DFT results

anatase-based superlattice with TiO2 and SnO2 layers parallel to the (001) plane, period of 5 + 1 cation planes, relaxed to zero stress by GGA-PBEsol (remark: not checked against measurements) -> energy relative to 0.833 anatase TiO2 + 0.167 rutile SnO2 79.4 meV per formula unit